First-principles data

| Formula | Symmetry | Case | Method | out-of-plane strain normal to (0001) [%] |
|---|---|---|---|---|
| Cd4HgSSe4 | R3m | ε_biax = -0.8% in the (0001) plane | hybrid DFT (HSE06) | 0.675 |
| SnZr3STe7 | P3m1 | ε_biax = -1.2% in the (0001) plane | r2SCAN+rVV10 | 0.744 |